| formula | theory | remark | result | measured |
|---|---|---|---|---|
| β-(AlxGa1−x)2O3 (x = 0.125)–β-Al0.5In0.25Ga1.25O3 heterointerface, (001) orientation, at the in-plane lattice constant of β-Al0.5In0.25Ga1.25O3 | a dielectric-dependent hybrid + SOC | - | ΔE_c (β-Al0.5In0.25Ga1.25O3 relative to β-Al0.25Ga1.75O3) 0.0201 eV; theoretical band gap of β-Al0.25Ga1.75O3 5.15 eV; theoretical band gap of β-Al0.5In0.25Ga1.25O3 5.11 eV | - |
| In0.1875Al0.8125P/GaAs on GaAs(001) | HSE06 + SOC | - | ΔE_c (GaAs relative to In0.1875Al0.8125P) 0.140 eV; ΔE_v (In0.1875Al0.8125P relative to GaAs) -0.874 eV; theoretical band gap of In0.1875Al0.8125P 2.04 eV; theoretical band gap of GaAs 1.30 eV | - |
| Ge1−xSnx (x = 0.125)–Si1−xGex (x = 0.40625) heterointerface, (001) orientation, at the in-plane lattice constant of Ge0.9Sn0.1 | HSE06 + SOC | - | ΔE_c (Si0.59375Ge0.40625 relative to Ge0.875Sn0.125) -0.288 eV; ΔE_v (Ge0.875Sn0.125 relative to Si0.59375Ge0.40625) 0.350 eV; theoretical band gap of Ge0.875Sn0.125 0.280 eV; theoretical band gap of Si0.59375Ge0.40625 0.342 eV | - |
| In0.875Ga0.125P0.875Sb0.125–In0.25Ga0.75P0.25Sb0.75 heterointerface, (001) orientation, at the in-plane lattice constant of In0.875Ga0.125As | HSE06 + SOC | - | ΔE_c (In0.25Ga0.75P0.25Sb0.75 relative to In0.875Ga0.125P0.875Sb0.125) 0.275 eV; ΔE_v (In0.875Ga0.125P0.875Sb0.125 relative to In0.25Ga0.75P0.25Sb0.75) -0.529 eV; theoretical band gap of In0.875Ga0.125P0.875Sb0.125 0.822 eV; theoretical band gap of In0.25Ga0.75P0.25Sb0.75 0.567 eV | - |
| ZnS0.4375Se0.125Te0.4375–ZnSe1−xTex (x = 0.1875) heterointerface, (001) orientation, at the in-plane lattice constant of GaAs | HSE06 + SOC | - | ΔE_c (ZnSe0.8125Te0.1875 relative to ZnS0.4375Se0.125Te0.4375) -0.256 eV; ΔE_v (ZnS0.4375Se0.125Te0.4375 relative to ZnSe0.8125Te0.1875) 0.129 eV; theoretical band gap of ZnS0.4375Se0.125Te0.4375 2.13 eV; theoretical band gap of ZnSe0.8125Te0.1875 2.01 eV | - |
| ZnSe0.25Te0.75/MgSe on ZnSe0.25Te0.75(001) | HSE06 + SOC | - | ΔE_c (MgSe relative to ZnSe0.25Te0.75) -0.00376 eV; ΔE_v (ZnSe0.25Te0.75 relative to MgSe) 1.62 eV; theoretical band gap of ZnSe0.25Te0.75 1.87 eV; theoretical band gap of MgSe 3.49 eV | - |
| InxGa1−xP (x = 0.5)–In0.6875Al0.1875Ga0.125P heterointerface, (001) orientation, at the in-plane lattice constant of GaAs | HSE06 + SOC | - | ΔE_c (In0.6875Al0.1875Ga0.125P relative to In0.5Ga0.5P) -0.00641 eV; ΔE_v (In0.5Ga0.5P relative to In0.6875Al0.1875Ga0.125P) 0.0286 eV; theoretical band gap of In0.5Ga0.5P 1.94 eV; theoretical band gap of In0.6875Al0.1875Ga0.125P 1.96 eV | - |
| InAs1−xPx (x = 0.5)–InAs heterointerface, (001) orientation, at the in-plane lattice constant of InP | HSE06 + SOC | - | ΔE_c (InAs relative to InAs0.5P0.5) -0.243 eV; ΔE_v (InAs0.5P0.5 relative to InAs) -0.273 eV; theoretical band gap of InAs0.5P0.5 0.834 eV; theoretical band gap of InAs 0.319 eV | - |
| GaN/Al0.25Ga0.75N on GaN(10−10) | HSE06 + SOC | - | ΔE_c (Al0.25Ga0.75N relative to GaN) 0.243 eV; theoretical band gap of GaN 3.22 eV; theoretical band gap of Al0.25Ga0.75N 3.62 eV | the interface of GaN with Al0.25Ga0.75N: conduction band offset 0.36 eV (in size) |
| Sr0.5Ca0.5Zr0.75Hf0.25O3–SrTixGe1−xO3 (x = 0.75) heterointerface, (001) orientation, at the in-plane lattice constant of Ba0.5Pb0.5TiO3 | a dielectric-dependent hybrid + SOC | this method failed a lab check: barrier for electrons | ΔE_c (SrTi0.75Ge0.25O3 relative to Sr0.5Ca0.5Zr0.75Hf0.25O3) -1.80 eV | - |
| Al0.9375Ga0.0625Sb/In0.25Ga0.75Sb on InAs(001) | HSE06 + SOC | - | ΔE_c (In0.25Ga0.75Sb relative to Al0.9375Ga0.0625Sb) -0.489 eV; ΔE_v (Al0.9375Ga0.0625Sb relative to In0.25Ga0.75Sb) -0.487 eV; theoretical band gap of Al0.9375Ga0.0625Sb 1.39 eV; theoretical band gap of In0.25Ga0.75Sb 0.411 eV | - |
| AlxGa1−xAs (x = 0.1875)–AlxGa1−xAs (x = 0.625) heterointerface, (001) orientation, at the in-plane lattice constant of In0.4375Ga0.5625P | HSE06 + SOC | - | ΔE_c (Al0.625Ga0.375As relative to Al0.1875Ga0.8125As) 0.115 eV; ΔE_v (Al0.1875Ga0.8125As relative to Al0.625Ga0.375As) 0.255 eV; theoretical band gap of Al0.1875Ga0.8125As 1.55 eV; theoretical band gap of Al0.625Ga0.375As 1.92 eV | - |